Computed values

amorphous In-Ga-Zn-O (In:Ga:Zn = 3:1:2), O atom (bonded to 1 In, 1 Ga and 1 Zn; 3.92 Å from the defect) at an O vacancy holding one H (charge +1; as H on metal; the missing O was bonded to 3 In and 1 Zn; nearest metals Zn at 2.0 Å, In at 2.2 Å, In at 2.5 Å, In at 2.5 Å and In at 3.6 Å) | DFT-r2SCAN (remark: not checked against measurements; a learned potential made the glass; without the cell's charged background, about 0.2 eV higher per unit of positive charge; with the core hole its sign may differ) | initial-state O 1s binding-energy shift (relative to its element's mean in the defect-free film): -0.15 eV | initial-state O 1s binding-energy shift (relative to the same atom without the defect): 0.02 eV
amorphous InGaZnO4 of low density (4.75 g/cm³), O atom (bonded to 2 In and 1 Ga; 2.99 Å from the defect) at an O vacancy holding one H (charge -1; as H on metal; the missing O was bonded to 2 In and 1 Zn; nearest metals Zn at 1.8 Å, In at 2.3 Å, In at 2.3 Å, Ga at 3.2 Å and Ga at 3.7 Å) | DFT-r2SCAN (remark: not checked against measurements; a learned potential made the glass; metals trap two of the electrons, and in HSE06 such forms are almost never as stable as charge +1; without the cell's charged background, about 0.2 eV higher per unit of positive charge; with the core hole its sign may differ) | initial-state O 1s binding-energy shift (relative to its element's mean in the defect-free film): 0.37 eV | initial-state O 1s binding-energy shift (relative to the same atom without the defect): -0.24 eV